Calculated properties

the AuCo2Zr2 (100) surface (P4/mbm, #127) (6.9 Å thick layer) was studied in SevenNet-l3i5 (machine-learned potential), where its surface formation energy equals 1.68 J m⁻².

Ni3Pt (R-3m, #166) was studied in MACE-MPA-0 (machine-learned potential), where its mean atomic volume equals 12.2 Å³ per atom.

A Mn dopant on a Fe site in Al9BaFe2 (P6/mmm, #191) (1 out of 4) was studied in LAK (remark: doubtful: it includes the strain energy of another functional's geometry), where its substitution energy equals -0.28 eV.

Within SevenNet-0 (machine-learned potential), the GeLi2PbS3Se (010) surface (Cm, #8) (9.2 Å thick layer) is found to have a surface formation energy of 0.25 J m⁻².

Fe4HfTa4Ti7 (C2/m, #12) was studied in r²SCAN, where its mean atomic volume equals 15.8 Å³ per atom.

A neutral missing Sr atom (12-fold site) in InSr6Zn (C2/m, #12) (32-atom cell, μi = μi(pure element)) was studied in PET-OMat-S (machine-learned potential), where its ΔEf equals 0.63 eV.

Within HSE06, the HfMgN2 (10-10) surface (R-3m, #166) (3.7 Å thick layer) is found to have an ionisation energy of 4.22 eV.

A (10-11) film of Mo2Ta2W3 (~11 Å thick, indexed on the ordered crystal's axes, outermost Ta replaced by Nb) was studied in PBEsol, where its average nearest-neighbor distance equals 2.640 Å, its distance between the outermost atomic planes equals 10.47 Å and its nearest-neighbour distance from a substitution site to the rest of the slab equals 2.543 Å.

Within r²SCAN, AuInSn (C2/m, #12) is found to have a DOS within ~0.4 eV of EF of 0.415 states/eV per atom, a VRH shear modulus G of 11.72 GPa, a VRH Young's modulus of 32.93 GPa, a νH of 0.405, a polycrystalline longitudinal sound velocity of 2.763 km/s and a vt (polycrystal) of 1.103 km/s.

Within r²SCAN, CGe3Si3Sn (Pmm2, #25) is found to have a DOS within ~0.4 eV of EF of 0.119 states/eV per atom.

Within LDA, PuZn2 (Fd-3m) is found to have a DOS within ~0.4 eV of EF of 1.816 states/eV per atom, a spin polarisation in the vicinity of the Fermi level of 70.53 % and a maximum site-projected spin moment of 5.116 μ_B.

Within HSE06+D3(BJ), Al4SSe5 (Cm, #8) is found to have a mean atomic volume of 21.2 Å³ per atom.

Pb substituting for W in WPt2 (Immm) (1 in 9) was studied in N12, where its substitution energy equals 1.97 eV.

NbRb6Se6TaTe2 (Cm, #8) was studied in r²SCAN, where its direction-averaged hole mass mh (harmonic mean) equals 1.286 mₑ and its E_mix (ref. Rb3NbSe3Te and Rb3TaSe3Te, both Cmc21) equals 0.006 meV/atom.

Mg substituting for As (next to 3 Pd and 6 Y) in YPdAs (P31m) (1 in 9) was studied in PBEsol, where its substitution energy equals 3.80 eV.

Within MS0, a neutral interstitial C atom in In3La9N2 (P-3m1, #164) (28-site supercell) is found to have a DOS within ~0.4 eV of EF of 0.651 states/eV per atom.

A Pb dopant on a Ge site (site 2 of 2) in Ge2La5Sb (Fmmm, #69) (1 out of 8) was studied in HISS, where its DOS within ~0.4 eV of EF equals 0.929 states/eV per atom.

Within HISS, the GeHfO4 (100) surface (P-421m, #113) (4.6 Å thick layer) is found to have an electron affinity of 4.15 eV.

A neutral missing Sc atom in Co3PtSc2 (P63/mmc, #194) (36-atom cell, μi = μi(pure element)) was studied in r²SCAN (remark: doubtful: it includes the strain energy of another functional's geometry), where its ΔEf equals 2.62 eV.

A neutral Nb vacancy (site 1 of 3) in Nb10Ge7 (P-31m) (34-atom cell, Nb-rich) was studied in HSE06 (remark: doubtful: it includes the strain energy of another functional's geometry), where its ΔEf equals 2.08 eV.

ZrV6MnFe (Cm) was studied in PBEsol, where its polycrystalline longitudinal sound velocity equals 6.083 km/s, its vt (polycrystal) equals 2.672 km/s and its elastic-constant Debye temperature TD equals 381.1 K.

RbBrF2 (R-3m) was studied in r²SCAN+D3(BJ), where its ΔHf equals -1.96 eV per atom.

Within rMS-RPBEl, C substituting for B in Ta5GaB2 (Fmmm) (1 in 8) (remark: doubtful: it includes the strain energy of another functional's geometry) is found to have a substitution energy of 0.85 eV.

Within N12, the (111) surface of CdO (Pm-3n) (3.6 Å film) is found to have an ionisation energy of 5.78 eV.